According to PW6B95-D3(BJ)//ωB97X-D3(BJ), the gas-phase abstraction Pt(MeCp)(CH3)3 + Br → Pt(MeCp)(CH2)(CH3)2 + HBr (remark: the same calculation in ωB97M-V missed its lab check on transition metals' reaction enthalpies) has a heat of reaction ΔH at 298 K of 51.7 kJ/mol.
At the PBE0-D3(BJ)//ωB97X-D3(BJ) level, the gas-phase oxidative addition MoHCp(CO)2 + N2H4 → MoH(NH2)2Cp(CO)2 (remark: the same calculation in ωB97M-V missed its lab check on transition metals' reaction enthalpies) shows a heat of reaction ΔH at 298 K of -139.3 kJ/mol.
At the PBE0-D3(BJ)//ωB97X-D3(BJ) level, the oxo-transfer reaction Ru(CO)₃ + N₂O → RuO(CO)₃ + N₂ in the gas phase (remark: the same calculation in ωB97M-V missed its lab check on transition metals' reaction enthalpies) shows a heat of reaction ΔH at 298 K of -224.4 kJ/mol.
According to r2SCAN-D4//ωB97X-D3(BJ), the protonolysis reaction W(NH₂)₃F₃(g) + NH₃(g) → W(NH₂)₄F₂(g) + HF(g) (remark: the same calculation in ωB97M-V missed its lab check on transition metals' reaction enthalpies) has a heat of reaction ΔH at 298 K of 94.6 kJ/mol.
At the PBE0-D3(BJ)//ωB97X-D3(BJ) level, the gas-phase ligand exchange Ru(acac)3 + BH3 → RuH(acac)2 + BH2OC(CH3)(CHC(CH3)(O)) (acac: acetylacetonate) (remark: not checked against measurements) shows a heat of reaction ΔH at 298 K of -90.8 kJ/mol.
At the PBE0-D3(BJ)//ωB97X-D3(BJ) level, the gas-phase protolysis Hf(N(CH3)2)4 + CH3CH(CH3)OH → Hf(CH3CH(CH3)O)(N(CH3)2)3 + HN(CH3)2 (remark: the same calculation in ωB97M-V missed its lab check on transition metals' reaction enthalpies) shows a heat of reaction ΔH at 298 K of -71.9 kJ/mol.
At the r2SCAN-D4//ωB97X-D3(BJ) level, the gas-phase abstraction Si(CH3)3(N(CH3)2) + NH2 → Si(CH2)(CH3)2(N(CH3)2) + NH3 shows a heat of reaction ΔH at 298 K of -26.8 kJ/mol.
At the PBE0-D3(BJ)//ωB97X-D3(BJ) level, the gas-phase oxidative addition of PH₃ to Ru(CO)₄ to form RuH(PH₂)(CO)₄ (remark: the same calculation in ωB97M-V missed its lab check on transition metals' reaction enthalpies) shows a heat of reaction ΔH at 298 K of -116.0 kJ/mol.
At the CCSD(T)//ωB97X-D3(BJ) level, the gas-phase protolysis RuClF(CO)3 + HF → RuF2(CO)3 + HCl (remark: the same calculation in ωB97M-V missed its lab check on transition metals' reaction enthalpies) shows a heat of reaction ΔH at 298 K of 58.0 kJ/mol.
According to r2SCAN-D4//ωB97X-D3(BJ), the gas-phase addition MoO2(acac)2 + BH3 → MoH(O)(BH2O)(acac)2 (acac: acetylacetonate) (remark: not checked against measurements) has a heat of reaction ΔH at 298 K of -60.0 kJ/mol.
At the ωB97M-V//ωB97X-D3(BJ) level, the gas-phase ligand-exchange reaction InCl₃ + In(CH₃)₃ → In(CH₃)Cl₂ + In(CH₃)₂Cl (remark: not checked against measurements) shows a heat of reaction ΔH at 298 K of -61.5 kJ/mol, a reaction Gibbs free energy (T = 100 °C, p = 1 bar) of -63.8 kJ/mol, a reaction Gibbs free energy (T = 200 °C, p = 1 bar) of -64.5 kJ/mol, a reaction Gibbs free energy (T = 300 °C, p = 1 bar) of -65.1 kJ/mol and a reaction Gibbs free energy (T = 400 °C, p = 1 bar) of -65.7 kJ/mol.
At the r2SCAN-D4//ωB97X-D3(BJ) level, the gas-phase ligand exchange Sc(N(CH₃)₂)3 + Si₂H₆ → ScH(N(CH₃)₂)2 + CH₃N(CH₃)SiH₂SiH₃ (remark: not checked against measurements) shows a heat of reaction ΔH at 298 K of 64.9 kJ/mol.
According to ωB97M-V//ωB97X-D3(BJ), the gas-phase ligand exchange Ti(N(CH3)2)4 + AlI3 → Ti(N(CH3)2)3I + Al(N(CH3)2)I2 (remark: not checked against measurements) has a heat of reaction ΔH at 298 K of -63.2 kJ/mol, a reaction Gibbs free energy (T = 100 °C, p = 1 bar) of -62.3 kJ/mol, a reaction Gibbs free energy (T = 200 °C, p = 1 bar) of -62.6 kJ/mol, a reaction Gibbs free energy (T = 300 °C, p = 1 bar) of -63.0 kJ/mol and a reaction Gibbs free energy (T = 400 °C, p = 1 bar) of -63.5 kJ/mol.
According to PW6B95-D3(BJ)//ωB97X-D3(BJ), the ligand swap between (cod)Pt(CH₃)₂ and SiCl₄ in the gas phase, forming (cod)Pt(CH₃)Cl + SiCl₃CH₃ (cod: 1,5-cyclooctadiene) (remark: not checked against measurements) has a heat of reaction ΔH at 298 K of -54.6 kJ/mol.
At the PBE0-D3(BJ)//ωB97X-D3(BJ) level, the gas-phase protolysis TaH3Cp2 + CH3CH2OH → TaH3(CH3CH2O)Cp + CpH (remark: the same calculation in ωB97M-V missed its lab check on transition metals' reaction enthalpies) shows a heat of reaction ΔH at 298 K of 81.1 kJ/mol.
At the PBE0-D3(BJ)//ωB97X-D3(BJ) (ωB97X-V for some structures) level, the gas-phase addition MoO2(acac)2 + CH3OH → MoO(CH3O)(acac)2(OH) (acac: acetylacetonate) (remark: not checked against measurements) shows a heat of reaction ΔH at 298 K of 4.8 kJ/mol.
At the CCSD(T)//ωB97X-D3(BJ) level, the protonolysis reaction SiHCl₂OH(g) + H₂O(g) → SiCl₂(OH)₂(g) + H₂(g) shows a heat of reaction ΔH at 298 K of -99.1 kJ/mol.
According to PW6B95-D3(BJ)//ωB97X-D3(BJ), the gas-phase conversion of HfI₄ to Hf(SiCl₃)I₃ via silylation by SiHCl₃ with release of HI (remark: not checked against measurements; an atom bridges the metal and another atom in the product) has a heat of reaction ΔH at 298 K of 169.1 kJ/mol.
According to ωB97M-V//ωB97X-D3(BJ), gas-phase NiCl₂ + (CH₃)₂NNH₂ ⟶ Ni(CH₃N(CH₃)NH)Cl + HCl (remark: this method missed its lab check on transition metals' reaction enthalpies; a ground state's spin is unsure) has a heat of reaction ΔH at 298 K of 41.3 kJ/mol, a reaction Gibbs free energy (T = 100 °C, p = 1 bar) of 42.3 kJ/mol, a reaction Gibbs free energy (T = 200 °C, p = 1 bar) of 42.3 kJ/mol, a reaction Gibbs free energy (T = 300 °C, p = 1 bar) of 42.2 kJ/mol and a reaction Gibbs free energy (T = 400 °C, p = 1 bar) of 42.0 kJ/mol.
According to r2SCAN-D4//ωB97X-D3(BJ), the gas-phase oxidative addition of NH₃ to Ir(CH₂CHCH₂)(CO)₃ to form IrH(CH₂CHCH₂)(NH₂)(CO)₃ (remark: the same calculation in ωB97M-V missed its lab check on transition metals' reaction enthalpies) has a heat of reaction ΔH at 298 K of 81.9 kJ/mol.
At the ωB97M-V//ωB97X-D3(BJ) level, the gas-phase protolysis Zr(N(CH3)2)4 + HCl → Zr(N(CH3)2)3Cl + HN(CH3)2 (remark: this method missed its lab check on transition metals' reaction enthalpies) shows a heat of reaction ΔH at 298 K of -119.8 kJ/mol, a reaction Gibbs free energy (T = 100 °C, p = 1 bar) of -126.6 kJ/mol, a reaction Gibbs free energy (T = 200 °C, p = 1 bar) of -129.0 kJ/mol, a reaction Gibbs free energy (T = 300 °C, p = 1 bar) of -131.4 kJ/mol and a reaction Gibbs free energy (T = 400 °C, p = 1 bar) of -133.7 kJ/mol.
At the CCSD(T)//ωB97X-D3(BJ) level, the gas-phase protolysis ZrCl3I + HI → ZrCl2I2 + HCl (remark: the same calculation in ωB97M-V missed its lab check on transition metals' reaction enthalpies) shows a heat of reaction ΔH at 298 K of 8.2 kJ/mol.
According to r2SCAN-D4//ωB97X-D3(BJ), the gas-phase protolysis AlH(C2H5)2 + H2 → AlH2(C2H5) + C2H6 has a heat of reaction ΔH at 298 K of -18.7 kJ/mol.
According to CCSD(T)//ωB97X-D3(BJ), the gas-phase conversion of Ti(CH₃)Cl₃ to Ti(SiCl₃)Cl₃ via silylation by SiHCl₃ with release of CH₄ (remark: not checked against measurements) has a heat of reaction ΔH at 298 K of -0.8 kJ/mol.
At the CCSD(T)//PBE0-D3(BJ) level, the gas-phase reaction CH2CCHNCH2 → CH2NCHCCH + H (remark: not checked against measurements) shows a ΔH_rxn at 298 K of 352.7 kJ/mol.
According to ωB97M-V//ωB97X-D3(BJ), the gas-phase oxidative addition Cu(acac) + CH3CH2I → Cu(C2H5)(acac)I (acac: acetylacetonate) (remark: this method missed its lab check on transition metals' reaction enthalpies) has a heat of reaction ΔH at 298 K of -47.3 kJ/mol, a reaction Gibbs free energy (T = 100 °C, p = 1 bar) of 16.6 kJ/mol, a reaction Gibbs free energy (T = 200 °C, p = 1 bar) of 34.5 kJ/mol, a reaction Gibbs free energy (T = 300 °C, p = 1 bar) of 52.3 kJ/mol and a reaction Gibbs free energy (T = 400 °C, p = 1 bar) of 70.0 kJ/mol.
According to ωB97M-V//ωB97X-D3(BJ), the oxo-transfer reaction RuH₂(PF₃)₃ + N₂O → RuH₂(O)(PF₃)₃ + N₂ in the gas phase (remark: this method missed its lab check on transition metals' reaction enthalpies; a species has a lower, rearranged form; a species is a high-lying triplet, not what would really form) has a heat of reaction ΔH at 298 K of -60.0 kJ/mol, a reaction Gibbs free energy (T = 100 °C, p = 1 bar) of -63.1 kJ/mol, a reaction Gibbs free energy (T = 200 °C, p = 1 bar) of -64.1 kJ/mol, a reaction Gibbs free energy (T = 300 °C, p = 1 bar) of -65.1 kJ/mol and a reaction Gibbs free energy (T = 400 °C, p = 1 bar) of -66.3 kJ/mol.
According to PW6B95-D3(BJ)//ωB97X-D3(BJ), the gas-phase protolysis Ni(EtCp)2 + HCl → Ni(EtCp)Cl + EtCpH (EtCpH: 1-ethylcyclopentadiene) (remark: the same calculation in ωB97M-V missed its lab check on transition metals' reaction enthalpies) has a heat of reaction ΔH at 298 K of 8.8 kJ/mol.
At the ωB97M-V//ωB97X-D3(BJ) level, the gas-phase ligand exchange TiHCpCl2 + AlH3 → TiH2CpCl + AlH2Cl (remark: not checked against measurements) shows a heat of reaction ΔH at 298 K of 22.9 kJ/mol, a reaction Gibbs free energy (T = 100 °C, p = 1 bar) of 15.1 kJ/mol, a reaction Gibbs free energy (T = 200 °C, p = 1 bar) of 12.9 kJ/mol, a reaction Gibbs free energy (T = 300 °C, p = 1 bar) of 10.6 kJ/mol and a reaction Gibbs free energy (T = 400 °C, p = 1 bar) of 8.3 kJ/mol.
At the ωB97M-V//ωB97X-D3(BJ) level, the gas-phase protolysis TaHCp2(OH)2 + H2O → TaCp2(OH)3 + H2 (remark: this method missed its lab check on transition metals' reaction enthalpies) shows a heat of reaction ΔH at 298 K of -51.7 kJ/mol, a reaction Gibbs free energy (T = 100 °C, p = 1 bar) of -46.7 kJ/mol, a reaction Gibbs free energy (T = 200 °C, p = 1 bar) of -45.9 kJ/mol, a reaction Gibbs free energy (T = 300 °C, p = 1 bar) of -45.4 kJ/mol and a reaction Gibbs free energy (T = 400 °C, p = 1 bar) of -45.4 kJ/mol.
According to PBE0-D3(BJ)//ωB97X-D3(BJ), the gas-phase oxidative addition Rh(C2H4)(acac) + CH4 → RhH(C2H4)(acac)(CH3) (acac: acetylacetonate) (remark: the same calculation in ωB97M-V missed its lab check on transition metals' reaction enthalpies) has a heat of reaction ΔH at 298 K of -12.7 kJ/mol.
At the ωB97M-V//ωB97X-D3(BJ) level, the gas-phase ligand-exchange reaction HfF₄ + SnCl₄ → HfClF₃ + SnCl₃F (remark: not checked against measurements) shows a heat of reaction ΔH at 298 K of 52.5 kJ/mol, a reaction Gibbs free energy (T = 100 °C, p = 1 bar) of 43.3 kJ/mol, a reaction Gibbs free energy (T = 200 °C, p = 1 bar) of 40.8 kJ/mol, a reaction Gibbs free energy (T = 300 °C, p = 1 bar) of 38.3 kJ/mol and a reaction Gibbs free energy (T = 400 °C, p = 1 bar) of 35.8 kJ/mol.